Computed values

monoclinic TiTaBi₂ (space group Cm, monoclinic) by r²SCAN+rVV10 => density 12.01 g/cm³, energy above competing phases 51 meV/atom, cohesive energy 4.69 eV/atom
cubic HoRh₃B (space group Pm-3m, cubic) by r²SCAN (remark: 4f moments left out; the magnetic order is undecided) => largest atomic moment 0.17 μB, magnetisation 0.08 T, size of the spin polarisation at Fermi level 4 %, lead of parallel spins over the best other order 2 meV per magnetic atom
tetragonal V₃O₄ (space group I4₁/amd, tetragonal) by r²SCAN+U => largest atomic moment 1.81 μB, magnetisation 0.00 T, lead of parallel spins over the best other order -68 meV per magnetic atom
CaCuZnMnSe4 (space group P3m1) by r²SCAN => volume 23.4 Å³ per atom
SrLaGaReO6 (space group R3) by HSE => calculated band gap 2.54 eV
cubic Zn₂Co₃IrS₈ (space group P4₃32, cubic) by r²SCAN => bulk modulus 118 GPa
hexagonal Ga₂HfO₅ (space group P6₃/mmc, hexagonal) by r²SCAN => energy of formation -2.44 eV per atom
Cu2O(SeO4) (space group C2/m) by r²SCAN+rVV10 => volume 12.4 Å³ per atom